Cs$_{3}$F$_{7}$Mn (space group P4/mbm, #127) by HSE06 → calculated least direct gap 4.04 eV
CsRb2CoCl5 (space group I4/mcm) by HSE06 → calculated least direct gap 4.67 eV
C$_{13}$H$_{14}$N$_{2}$O$_{4}$S$_{2}$ (space group P2$_{1}$, #4) by r2SCAN+rVV10 → calculated least direct gap 4.29 eV
actinium oxychloride (space group P4/nmm, #129) by HSE06 → calculated least direct gap 5.82 eV, calculated band gap with spin-orbit coupling 5.71 eV, calculated least direct gap with spin-orbit coupling 5.71 eV
Cl$_{4}$Fr$_{2}$Se (space group I4/mmm, #139) by HSE06 → calculated least direct gap 3.50 eV, calculated band gap with spin-orbit coupling 3.47 eV, calculated least direct gap with spin-orbit coupling 3.49 eV
BaN$_{4}$Pa$_{2}$ (space group Fd$\bar{3}$m, #227) by HSE06 → calculated least direct gap 3.42 eV, calculated band gap with spin-orbit coupling 3.11 eV, calculated least direct gap with spin-orbit coupling 3.11 eV
K$_{2}$MgSe$_{4}$Si (space group I$\bar{4}$2m, #121) by HSE06 → calculated least direct gap 3.71 eV, calculated band gap with spin-orbit coupling 3.69 eV
Cs3RbNp2Te6 (space group C2/m) by HSE06 → calculated least direct gap 1.02 eV